r2SCAN+U+rVV10 run on K3NaV2Cl9 (space group C2/m) finished: conduction-band effective mass = 12.00 mₑ